DFT results

DFT-r2SCAN predicts that Mg2 Pb5 Se2 Te5 [R3m, no. 160] has a formation energy of -0.57 eV per atom.
MS1 gives Co2 Sn3 Y3 [C2/m, no. 12] (remark: doubtful: it includes the strain energy of another functional's geometry) a formation energy of -0.55 eV per atom.
DFT-r2SCAN predicts that As1 Mo3 P2 [R32, no. 155] (R32 order with 58% unlike pairs) has a formation energy of -0.56 eV per atom.
r2SCAN+SOC predicts that V5WRu4 [P4/mmm] has a formation energy of -0.27 eV per atom.
DFT-r2SCAN gives Ag1 Cu2 Ru5 [Cm, no. 8] a formation energy of 0.32 eV per atom.
DFT-PBEsol gives F2 O2 Pb2 Pt1 [I4/mmm, no. 139] a formation energy of -1.29 eV per atom.
MS0 predicts that Ga4 Hg1 P4 Te1 [R3m, no. 160] has a formation energy of -0.30 eV per atom.
PET-OMat-S (machine-learned potential) gives PrCoSi [P4/nmm] (remark: doubtful: it relaxed to a cell whose proportions differ from the given one's by over 8%) a formation energy of -0.66 eV per atom.